With transition-state theory on rev-vdW-DF2//r2SCAN+rVV10 (no better than guessing on published processes), we obtain for the initial uptake of MoCl5 after the inhibitor thiophene (100 Pa; a layer with a one-molecule gap in each cell wherever it stays) on adsorbate-free TiN(100) paired with non-crystalline SiO2 bearing 4.1 OH per square nanometre (p_precursor = 10 Pa) (remark: this method missed its lab check on sticking probabilities; first steps on ideal surfaces, not a film's selectivity; one patch of a glass that a learned potential made; the slab has a lower form; this approach missed its lab check on selectivity; uptake on SiO2 may be too low; uptake on TiN(100) is rough) a log₁₀(r(TiN(100))/r(SiO2)), T = 250 °C of 2.0, a log₁₀(r(TiN(100))/r(SiO2)), T = 400 °C of 2.5 and a log₁₀(r(TiN(100))/r(SiO2)), T = 550 °C of 2.8.